Within r²SCAN, MgAg2In (P63/mmc) is found to have a maximum ρλ over the transport axes of 19.0 ×10⁻¹⁶ Ω m².
Sr2Pt4AlSi3 (P-4m2) was studied in r²SCAN, where its ε′(633 nm) equals -8.3 and its ε2 at 633 nm equals 12.
C14H10O2 (P-1) was studied in r2SCAN+rVV10, where its calculated smallest valence-to-conduction band separation at the same k-point equals 1.98 eV.
Within HSE06, Ba2Np3Se8 (C2/m) is found to have a calculated electronic band gap of 1.91 eV.
Within r²SCAN, Ti3AuN (Cmcm) is found to have an occupation n_3d per Ti atom of 2.8, an occupied Ti 3d band centre relative to EF of -2.08 eV, an occupation n_5d per Au atom of 9.5, an occupied Au 5d band centre relative to EF of -5.48 eV, an occupation n_2p per N atom of 4.2 and an occupied N 2p band centre relative to EF of -5.32 eV.
Within r2SCAN+U+rVV10, ordered Hf0.5Ti0.5I3 (C2/m) is found to have an absolute value of eQV_zz/h at the titanium nucleus of 30.5 MHz and a highest pure quadrupole resonance frequency of titanium of 6.20 MHz.
Within r²SCAN, FeCo4Ni8 (C2/m) is found to have an elastic stiffness C11 of 350 GPa, an elastic stiffness C12 of 186 GPa, an elastic stiffness C13 of 109 GPa, an elastic stiffness C22 of 262 GPa, an elastic stiffness C23 of 204 GPa and an elastic stiffness C33 of 324 GPa.
Within r²SCAN, TaAlB4 (P6/mmm) is found to have an optical reflectivity R at 450 nm of 51 %, an optical reflectivity R at 550 nm of 51 %, an optical reflectivity R at 633 nm of 51 % and an optical reflectivity R at 650 nm of 51 %.